Calculations on SiCl4 adsorbed on amorphous Si₃N₄ with surface densities of 4.3 NH₂ and 4.3 NH per nm² (1.16 nm² cell, gas at 10 Pa) with transition-state theory on HSE06-D3(BJ)//r2SCAN+rVV10 (remark: not checked against measurements; includes a surface proton's move; one patch of a glass that a learned potential made; the slab has a lower form) yield a log10 of the equilibrium fractional coverage by the intact molecule, ignoring reactions (250 °C) of -1.1.
Calculations on tetrakis(ethylmethylamido)hafnium adsorbed on a full inhibitor layer of acetylacetone (enol) (bound by Hacac → C5H7O2* + ½ H2; 2.5 per nm²) on bare Ru(0001) (1.57 nm² cell, gas at 10 Pa) with transition-state theory on optB88-vdW//r2SCAN+rVV10 (remark: not checked against measurements; with estimated vibrations) yield a log10 of the equilibrium fractional coverage by the intact molecule, ignoring reactions (250 °C) of -3.8.
Calculations on trimethylaluminium adsorbed on a full inhibitor layer of bis(dimethylamino)dimethylsilane (bound by SiMe2(NMe2)2 → SiC4H12N* + C2H6N*; 1.3 per nm²) on W(110) (clean surface) (1.48 nm² cell, gas at 10 Pa) with transition-state theory on r2SCAN+rVV10 (remark: not checked against measurements; with estimated vibrations) yield a log10 of the equilibrium fractional coverage by the intact molecule, ignoring reactions (250 °C) of -7.2.
Calculations on Mo(C6H6)2 adsorbed on a full inhibitor layer of acetylacetone (enol) (bound by Hacac → C5H7O2* + ½ H2; 3.3 per nm²) on Mo(110) (clean surface) (1.54 nm² cell, gas at 10 Pa) with transition-state theory on optB88-vdW//r2SCAN+rVV10 (remark: not checked against measurements; a structure isn't fully relaxed; with estimated vibrations) yield a log10 of the equilibrium fractional coverage by the intact molecule, ignoring reactions (250 °C) of -6.9.
With transition-state theory on r2SCAN+rVV10, we obtain for (cyclopentadienyl)indium adsorbed on a full inhibitor layer of (dimethylamino)trimethylsilane (bound by SiMe3(NMe2) + H* → SiC3H9* + C2H7N; 2.8 per nm²), less one molecule per cell, on a-SiO₂ with an OH site density of 4.1 sites/nm² (1.45 nm² cell, gas at 10 Pa) (remark: not checked against measurements; one patch of a glass that a learned potential made; the slab has a lower form; with estimated vibrations) a log10 of the equilibrium fractional coverage by the intact molecule, ignoring reactions (250 °C) of -7.4.
Calculations on Mo(CO)6 adsorbed on a full inhibitor layer of 1-octanethiol (bound by OctSH + OH* → C8H17S* + H2O; 4.5 per nm²) on amorphous Al2O3 with 7.2 OH per nm² (1.11 nm² cell, gas at 10 Pa) with transition-state theory on optB88-vdW//r2SCAN+rVV10 (remark: not checked against measurements; one patch of a glass that a learned potential made; the slab has a lower form; with estimated vibrations) yield a log10 of the equilibrium fractional coverage by the intact molecule, ignoring reactions (250 °C) of -7.4.
With transition-state theory on ωB97M-V//r2SCAN+rVV10, we obtain for tricarbonyl(trimethylenemethane)ruthenium adsorbed on a full inhibitor layer of butanethiol (bound by BuSH + OH* → C4H9S* + H2O; 3.3 per nm²) on a-HfO₂ with an OH site density of 6.7 sites/nm² (1.19 nm² cell, gas at 10 Pa) (remark: not checked against measurements; one patch of a glass that a learned potential made; with estimated vibrations) a log10 of the equilibrium fractional coverage by the intact molecule, ignoring reactions (250 °C) of -6.9.
Calculations on tricarbonyl(1,3-cyclohexadiene)ruthenium adsorbed on TiN(111) with θ(O) = 1 at the next N sites and θ(H) = 1/3 on top of the O (0.93 nm² cell, gas at 10 Pa) with transition-state theory on rev-vdW-DF2//r2SCAN+rVV10 (remark: not checked against measurements) yield a log10 of the equilibrium fractional coverage by the intact molecule, ignoring reactions (250 °C) of -8.0.